bare W(110) surface, surface W atom (bonded to 10 W, and to 2 Cl of the adsorbate; 0.1 Å above the adsorbate-free surface's top heavy atom) beside the adsorbed product of the step WCl4* → WCl3* + Cl* (earlier: WCl5 dissociates at its bond to Cl), coverage 0.88 per nm² by r2SCAN+rVV10 (remark: the product may have lower forms) → shortest bond length W-W 2.73 Å, longest bond length W-W 3.16 Å, shortest bond length W-Cl (to the adsorbate) 2.58 Å, longest bond length W-Cl (to the adsorbate) 2.61 Å